{"compound": "Ni2SeS", "space_group": "P-6m2", "system": "(1+1) SL", "method": "RPBE", "theoretical VBM–CBM gap [eV]": 0.00}
{"compound": "Al2TeSe", "system": "two-dimensional crystal, parallel-stacked bilayer, Se on top of Te", "method": "HSE06@PBE", "theoretical VBM–CBM gap [eV]": 1.98}
{"compound": "Sn2Pb2S2SeTe", "space_group": "Pm", "system": "2 + 2 superlattice", "method": "TPSS", "theoretical VBM–CBM gap [eV]": 0.00}
{"compound": "MgZnSn2O6", "space_group": "Pm", "system": "(2+2) SL", "method": "GGA-PBEsol", "theoretical VBM–CBM gap [eV]": 0.36}
{"compound": "Y2TaNbO8", "space_group": "P2", "system": "(1+1) SL", "method": "GGA-PBEsol", "theoretical VBM–CBM gap [eV]": 3.55}
{"compound": "AlInGa2As4", "space_group": "P-4m2", "system": "(1+1) SL", "method": "HSE03", "theoretical VBM–CBM gap [eV]": 1.14}
{"compound": "ZrSnHf2O8", "space_group": "Cmmm", "system": "1 + 1 superlattice", "method": "mBJ", "theoretical VBM–CBM gap [eV]": 4.29}
{"compound": "InSbTe3", "system": "sheet, two layers, parallel, Te over a deeper Te", "method": "PBE+D3", "remark": "doubtful: so small a gap may close between the k-points", "theoretical VBM–CBM gap [eV]": 0.04}